Crystal	Space group	Case	Functional	Remark	Result
Sn₂Pt₂SSe₇	Cm	-	rVV10	-	formation energy -0.37 eV/atom
Pb2SSe	P4/nmm	-	HSE06	-	a 4.293 angstrom; lattice constant c 12.16 angstrom; density ρ 7.784 g/cm³; average nearest-neighbor distance ⟨d_NN⟩ 2.987 angstrom; minimum interatomic distance 2.954 angstrom
NbCu₂	P6/mmm	(112̄0) slab, 6.4-Å-thick slab	HSE12s+SOC	doubtful: it includes the strain energy of another functional's geometry	surface energy γ 2.10 J m-2
MgYPd₄Sn₂	R3̄m	(101̄0) slab, 5.3-Å-thick slab	PBEsol	-	DOS near E_F (about ±0.2 eV) 0.467 states/eV per atom
TeSe₂	-	neutral selenium vacancy defect in a sheet, calculated in a cell of 36 atoms	r2SCAN	-	average outward relaxation of the first-neighbor shell around the defect -0.042 angstrom
BaMg2P2O8	R-3	As substituting for P, 25% As	evGW0@r2SCAN	-	computed widest DOS gap near the Fermi level E_F 8.290 eV; computed E_LUMO − E_HOMO 8.290 eV
Cd₅Zn₂Se₃Te₄	P1	substitutional aluminum impurity at the cadmium site (site 5 of 5), 1/10 substitution	PET-OMat-S (machine-learned potential)	-	substitutional energy 0.15 eV
CaIn₃Bi₂	C2/c	(001) slab, 13.2-Å-thick slab	WC	-	E_vac − E_F 3.80 eV
TiAgAl2	P4mm	neutral Al vacancy (next to 8 Al and 4 Ti), 32-atom cell	PBEsol	-	DOS near E_F (about ±0.4 eV) 0.624 states/eV per atom
Pd₂NiAu	P4/mmm	substitutional mercury impurity at the gold site, 1/8 substitution	r2SCAN	-	DOS near E_F (about ±0.4 eV) 0.768 states/eV per atom; total magnetization of the cell 11.91 Bohr magnetons; maximum site-projected spin moment 1.048 Bohr magnetons
Sn₂Cd₃SeTe₄	I4/mmm	-	mBEEF	-	DOS near E_F (about ±0.4 eV) 0.196 states/eV per atom
Sr₅Ge₂Sb	Fmmm	neutral germanium-on-antimony antisite, calculated in a cell of 32 atoms	vdW-DF2	-	DOS near E_F (about ±0.4 eV) 0.369 states/eV per atom
A15 Mo₃Ge	-	substitutional niobium impurity at the molybdenum site, 1/24 substitution	r2SCAN	-	a 4.941 angstrom; doped-site bond distance d_avg, averaged over the 14 nearest neighbours 2.880 angstrom; relative variation of the volume per atom 0.429 %
MgYPdAu	F-43m	(110) surface, 11.9 Å film	PET-OMAD-S (machine-learned potential)	-	surface energy γ 0.99 J m-2
KGaPo₂	I4/mcm	(101) slab, 8.2-Å-thick slab	HSE06	-	surface energy γ 0.24 J m-2
Ba₂CN₂I₂	C2/m	(010) slab, 4.7-Å-thick slab	r2SCAN+SOC	-	E_vac − E_CBM 1.68 eV